{"formula": "orthorhombic InGaAl₃Sb₅", "sg": "No. 44", "xc": "PBEsol", "lowest optical phonon at the zone centre (negative if imaginary) [cm⁻¹]": 37.81}
{"formula": "monoclinic Na₂CaHfTe₄", "sg": "No. 10", "case": "biaxial ε∥ = -0.8%, (001) plane", "xc": "r2SCAN", "lowest optical phonon at the zone centre (negative if imaginary) [cm⁻¹]": 49.14}
{"formula": "tetragonal HfIr₅Al₄", "sg": "No. 123", "xc": "PBEsol", "density of states within about 0.2 eV of the Fermi level [states/eV per atom]": 0.226, "shear modulus (Hill average) [GPa]": 123.7, "Young's modulus (Hill average) [GPa]": 317.3, "elastic constant C11 [GPa]": 427.1, "elastic constant C12 [GPa]": 131.3, "elastic constant C13 [GPa]": 167.5}
{"formula": "tetragonal Ag₂GaSn", "sg": "No. 123", "xc": "LDA", "volume [Å³/atom]": 18}
{"formula": "D03-ordered Fe₃Al", "case": "biaxial ε∥ = +3.6%, (111) plane", "xc": "LAK", "net magnetic moment [μB/atom]": 2.1, "lab value": "unstrained Fe3Al (Fm-3m): saturation moment per atom 1.3 μB"}
{"formula": "trigonal Sn₂SSe₂Te", "sg": "No. 156", "xc": "TM", "density of states within about 0.2 eV of the Fermi level [states/eV per atom]": 0.177}
{"formula": "Cs4SiCN4", "sg": "C2/m", "xc": "PBEsol+D3(BJ)", "calculated band gap [eV]": 1.1}
{"formula": "RbBiSTe", "sg": "R3m", "xc": "r2SCAN", "remark": "without LO-TO splitting", "highest zone-center phonon frequency [cm-1]": 206}
{"formula": "orthorhombic TaTiSi₂", "sg": "No. 38", "xc": "PBEsol", "lowest optical phonon at the zone centre (negative if imaginary) [cm⁻¹]": 161.3, "electron-phonon coupling constant λ": 0.450, "electrons' mean free path at 300 K [nm]": 5.173}
{"formula": "LiZrRuP", "sg": "F-43m", "xc": "r2SCAN", "formation energy [eV/atom]": -0.7}
{"formula": "tetragonal La₂GaSi₂", "sg": "No. 127", "case": "at the lattice parameters of Y₂GaSi₂", "xc": "r²SCAN+SOC", "density of states within about 0.2 eV of the Fermi level [states/eV per atom]": 0.427}
{"formula": "rhombohedral BiSbAs₂", "sg": "No. 160", "case": "+1% [11̄00] uniaxial strain", "xc": "rVV10", "remark": "without LO-TO splitting", "highest zone-center phonon frequency [cm-1]": 199}
{"formula": "tetragonal Ca₈SnGeP₂", "sg": "No. 139", "xc": "WC", "density of states within about 0.4 eV of the Fermi level [states/eV per atom]": 0.402}
{"formula": "LaScAs", "sg": "P4/nmm", "xc": "HSE06", "volume [Å³/atom]": 25}
{"formula": "monoclinic Tl₂TiBr₆", "sg": "No. 12", "xc": "r2SCAN", "formation energy [eV/atom]": -1.4}
{"formula": "monoclinic Mg₃Te₂S", "sg": "No. 9", "case": "biaxial ε∥ = -0.75%, (001) plane", "xc": "LDA", "energy relative to the unstrained cell [meV/atom]": 0.787, "mean in-plane stress, positive in tension [GPa]": -0.583}
{"formula": "tetragonal Mn₄CP", "sg": "No. 97", "xc": "r2SCAN", "remark": "without LO-TO splitting", "highest zone-center phonon frequency [cm-1]": 441}
{"formula": "rhombohedral Ba₂SrNb₂O₈", "sg": "No. 166", "xc": "r2SCAN", "lowest optical phonon at the zone centre (negative if imaginary) [cm⁻¹]": -57.77, "mean electronic relative permittivity": 3.521, "long-wavelength refractive index (mean over directions)": 1.876, "birefringence (extraordinary less ordinary index)": 0.046}
{"formula": "tetragonal PbCu₂O₂", "sg": "No. 141", "xc": "r²SCAN+rVV10", "formation energy [eV/atom]": -0.7}
{"formula": "HfRh3B", "sg": "Pm-3m", "xc": "HSE06", "volume [Å³/atom]": 14}
{"formula": "hexagonal Ni₃N", "sg": "No. 187", "xc": "PET-OMat-S (machine-learned potential)", "shear modulus (Hill average) [GPa]": 89.56, "Young's modulus (Hill average) [GPa]": 235.6, "elastic constant C11 [GPa]": 340.7, "elastic constant C12 [GPa]": 157.8, "elastic constant C13 [GPa]": 137.7, "elastic constant C33 [GPa]": 362.2}
{"formula": "trigonal Ga₂AlP₂Sb", "sg": "No. 156", "case": "at 6 GPa", "xc": "MS2", "calculated smallest direct gap [eV]": 0.338}
{"formula": "LaBiO4", "sg": "I41/a", "xc": "SevenNet-l3i5 (machine-learned potential)", "remark": "doubtful: the cell is unstable against strain in DFT", "elastic constant C11 [GPa]": 156.1, "elastic constant C12 [GPa]": 97.67, "elastic constant C13 [GPa]": 52.54, "elastic constant C33 [GPa]": 131.9, "elastic constant C44 [GPa]": 14.96}
{"formula": "Sr2Cu2MgO2Se2", "sg": "I4/mmm", "xc": "PBEsol", "formation energy [eV/atom]": -1.7}
{"formula": "orthorhombic TaMoSi", "sg": "No. 46", "xc": "PET-MAD-S 1.6 (machine-learned potential)", "shear modulus (Hill average) [GPa]": 121.8, "Young's modulus (Hill average) [GPa]": 302.4, "Poisson's ratio (Hill average)": 0.242, "longitudinal speed of sound in a polycrystal [km/s]": 5.667, "transverse speed of sound in a polycrystal [km/s]": 3.307, "elastic Debye temperature [K]": 441.2}
{"formula": "triclinic Hf₃Se₃S₂Te", "sg": "No. 1", "xc": "rev-vdW-DF2", "remark": "doubtful: it includes the strain energy of another functional's geometry", "formation energy [eV/atom]": -1.4}
{"formula": "trigonal Ga₂Al₂PBi₃", "sg": "No. 156", "xc": "r2SCAN", "volume [Å³/atom]": 29}
{"formula": "SiGe3O8", "sg": "P2/m", "xc": "r2SCAN", "formation energy [eV/atom]": -2.1}
{"formula": "trigonal ReWSe₂Te₂", "sg": "No. 156", "xc": "MS-PBEl", "remark": "doubtful: it includes the strain energy of another functional's geometry", "formation energy [eV/atom]": -0.1}
{"formula": "orthorhombic ScGe", "sg": "No. 63", "xc": "r2SCAN", "volume [Å³/atom]": 19}
{"formula": "hcp Al", "xc": "LDA", "lowest optical phonon at the zone centre (negative if imaginary) [cm⁻¹]": 145.5}
{"formula": "ZrMnZn4", "sg": "F-43m", "xc": "HSE06", "density of states within about 0.2 eV of the Fermi level [states/eV per atom]": 0.474, "spin polarisation near the Fermi level [%]": -41.03, "largest spin moment on one atom [μB]": 4.080}